- ordered Mg0.75Hg0.25Te [No. 215], Se incorporated on the Te sublattice (Se_{Te}), 1-in-16 replacement: DFT-r2SCAN substitution energy -0.56 eV